DFT-LDA gives BaMgTe2 (#166) a calculated smallest direct gap of 1.802 eV.
r2SCAN meta-GGA gives Cu2PbGeCl6 (R-3) (remark: without LO-TO splitting) a highest zone-center phonon frequency of 261 cm-1.
r2SCAN meta-GGA predicts that Ga4V2Zn (#139) (in the MgV2Ga4 lattice) has a mean distance to the nearest neighbour of 2.593 Å and a mean distance from the Zn site to its 4 nearest neighbours of 2.596 Å.
GW (G0W0@r2SCAN) gives GeHf3O8 (#47) a calculated smallest direct gap of 3.545 eV.
r2SCAN meta-GGA gives As2Au2CaLa (#164) a volume of 23.3 Å³/atom.
HSE06 hybrid DFT predicts that CrMo3Ru2 (#166) has a bulk modulus of 279 GPa.
HSE06 hybrid DFT gives Cd3SnSe4 (I-42m) a calculated band gap of 1.59 eV.
optB88-vdW predicts that La3RuSb (#221) has a formation energy of -0.57 eV/atom.